DFT results

1. WSeTe (P6₃mc), vanadium replacing W, 1-in-8 doping, with -1.5% equibiaxial strain parallel to (0001): PBE+D3(BJ) (remark: doubtful) net μ_spin per cell 0.253 μ_B, maximum local spin moment 0.102 μ_B
2. Al₂NP (P3m1), S replacing N (S_N), on 1 of 9 sublattice sites: DFT-PBE length of lattice vector a 3.558 Å, c-axis lattice parameter 5.808 Å, average of the 4 shortest interatomic distances from the doping site 2.462 Å, ΔV_atom/V_atom 4.436 %
3. Ge5Si9 (R3m), Sb substituting for Ge (site 4 of 5), 1 in 15: DFT-PBEsol length of lattice vector a 3.909 Å, c-axis lattice parameter 66.96 Å, average of the 4 shortest interatomic distances from the doping site 2.592 Å, ΔV_atom/V_atom 0.926 %
4. BiY₂O₂ (I4/mmm), (100) facet, 9.7 Å thick: SevenNet-0 (machine-learned potential) specific surface energy 0.64 J/m²
5. 1T-HfSe2 (P-3m1), sheet, 3 layers: DFT (LDA) VBM depth below vacuum 5.53 eV
6. L10 NiCu: DFT (r2SCAN) mean atomic volume 10.9 A^3/atom
7. alpha-quartz SiO₂, (0001) facet, 12.7 Å thick: HSE06@PBE electron affinity 4.03 eV [experimental value: SiO2 (phase not stated): electron affinity = 0.9 eV]
8. ordered Cd₀.₂Hg₀.₈S (I4̄m2), (100) facet, 8.5 Å thick: DFT-PBE VBM depth below vacuum 5.68 eV
9. anti-K2NiF4-type Bi₂Ca₄O, Te replacing Bi (Te_Bi), with 10% tellurium: DFT-PBEsol length of lattice vector a 4.681 Å, c-axis lattice parameter 16.43 Å, average of the 9 shortest interatomic distances from the doping site 3.330 Å, ΔV_atom/V_atom -0.105 %
10. NbSe₂Br₂ (P1̄), two-dimensional crystal, 1 layer thick: PBE+D3(BJ) electron effective mass m* 0.95 m_0
11. ordered Ga₀.₈Al₀.₂P (I4̄), (100) facet, 13.1 Å thick: PET-OMAD-S (machine-learned potential) specific surface energy 1.25 J/m²
12. InAgSe₂ (P4/nmm): DFT-PBEsol length of lattice vector a 3.922 Å, c-axis lattice parameter 11.38 Å, crystallographic density Dx 7.222 g/cm³, average nearest-neighbor distance 2.731 Å, shortest interatomic distance d_min 2.681 Å [experimental value: InAgSe2 (chalcopyrite, I-42d): density = 5.81 g/cm³ (X-ray)]
13. CoPd2Ni (Pmm2), (110) surface, 4.3 Å film: DFT-PBEsol total magnetic moment per atom 0.82 μB per atom
14. Al₆MoTi (P4/mmm), W replacing Ti (W_Ti), 1-in-4 doping, with -1.2% equibiaxial strain parallel to (001): DFT-PBEsol length of lattice vector a 3.745 Å, c-axis lattice parameter 8.418 Å, average of the 12 shortest interatomic distances from the doping site 2.760 Å, ΔV_atom/V_atom -0.488 %
15. MoZrCN (P3m1), (112̄0) facet, 7.5 Å thick: DFT (LDA) average nearest-neighbor distance 2.088 Å, slab thickness between the outermost nuclei 6.179 Å, shortest interatomic distance d_min 1.977 Å
16. WN (P6₃mc), (101̄0) facet, 7.6 Å thick: DFT-PBE average nearest-neighbor distance 1.986 Å, slab thickness between the outermost nuclei 5.986 Å, shortest interatomic distance d_min 1.930 Å